DFT results

[RPBE//rev-vdW-DF2] transfer of the CH3CH(CH2)NC(CH3)NCH(CH3)CH3 ligand from adsorbed Co(CH3CH(CH2)NC(CH3)NCH(CH3)CH3) to the Co(0001) surface, giving Co* and CH3CH(CH2)NC(CH3)NCH(CH3)CH3* (remark: this method puts whole depositions too far uphill): reaction energy (each species adsorbed separately) = 0.35 eV